Computed values

| crystal | symmetry | system | functional | computed band gap [eV] |
|---|---|---|---|---|
| Al2Co5Ni | #139 | on the lattice of Fe2Co5Ni | HSE06 hybrid DFT | 0.00 |